Calculated properties

formula	space group	case	method	result
monoclinic CsHTe	P2$_1$/m	-	HSE06	calculated smallest direct gap 3.387 eV; hole mass (harmonic mean over directions) 0.850 m_e
cubic Ti$_4$Co$_3$IrP$_4$	P$\bar{4}$3m	on the lattice of Ti4Co3IrAs4	GW (G0W0@HSE06)	calculated smallest direct gap 1.912 eV; median energy of the optical transitions 4.293 eV